First-principles data

Within r²SCAN+rVV10, monoclinic BiGa2AlSe6 [C2/c] is found to have a formation energy of -0.64 eV/atom.
Within r2SCAN meta-GGA, tetragonal NiRhGa2 [P4/mmm] is found to have a formation energy of -0.52 eV/atom.